Computed values

With DFT-LDA, we obtain for Co₂NiSi₆ (I4/mmm, tetragonal) ((100) plane strained biaxially by +2%) a density of states within about 0.2 eV of the Fermi level of 0.276 states/eV per atom.

With vdW-DF2, we obtain for Co₅Cu (P-62m, hexagonal) (uniaxially strained by +2.4% along [1-100]) a net moment of 1.33 μB/atom.

With SevenNet-l3i5 (machine-learned potential), we obtain for ordered Cs₀.₅K₀.₅SnCl₃ (P4/mmm, tetragonal) an energy of formation of -1.45 eV/atom.

With GGA-PBEsol, we obtain for Ag₂CuSn (Pmm2, orthorhombic) (ε = +2% along [010], all other strain components zero) a density of states within about 0.2 eV of the Fermi level of 0.266 states/eV per atom, an energy relative to the unstrained cell of 2.719 meV/atom and a uniaxial stress, positive in tension of 2.526 GPa.

Calculations on TaZnB₄ (Pmmm, orthorhombic) with GGA-PBE yield an energy of formation of -0.14 eV/atom.

Calculations on PbGeC₂ (P-4m2, tetragonal) (ε = +2% along [110], all other strain components zero) with PBE+D3 yield an energy relative to the unstrained cell of 4.005 meV/atom and a uniaxial stress, positive in tension of 4.231 GPa.

Calculations on GaPb₃ (P6₃/mmc, hexagonal) ((0001) plane strained biaxially by +3%) with MACE-MPA-0 (machine-learned potential) yield an energy relative to the unstrained cell of 6.849 meV/atom and a mean in-plane stress, positive in tension of 1.156 GPa.

Calculations on ordered Sn₀.₅Ge₀.₅ (P6₃/mmc, hexagonal) (at a pressure of 6 GPa) with PET-MAD-S 1.6 (machine-learned potential) yield an enthalpy relative to the Pmma structure of 110.1 meV/atom.